| Crystal | Symmetry | Case | Theory | Calculated smallest direct gap [eV] | lab value |
|---|---|---|---|---|---|
| Bi2Te3 | R-3m | sheet, 3 layers | HSE06 | 0.757 | bulk Bi2Te3 (R-3m): smallest direct gap = 0.18 eV |